Calculated properties

| compound | symmetry | functional | volume [Å³/atom] |
|---|---|---|---|
| Mn3Ir | P63/mmc | CHGNet 0.3.0 (machine-learned potential) | 12 |